In experiments on SnS2 (R-3m), a = 3.64, c = 53 Å (rhombohedral R-3m). We ran r²SCAN+D3(BJ) on SnS2 (R-3m) and found that its unit cell dimension a is 3.661 angstrom and its lattice parameter c is 53.57 angstrom.

We ran DFT-r2SCAN on Y$_2$CoAl (No. 123) and found that its unit cell dimension a is 3.480 angstrom, its lattice parameter c is 7.192 angstrom, its density ρ is 5.026 g/cc, its mean nearest-neighbour distance is 3.006 angstrom and its minimum atomic pair distance r$_{min}$ is 2.961 angstrom.